- AgGaP2Se6 (P-31c): HSE06+D3 enthalpy of formation -0.28 eV per atom
- ZnAg2SiO4 (C2221, orthorhombic): DFT (r2SCAN) enthalpy of formation -1.59 eV per atom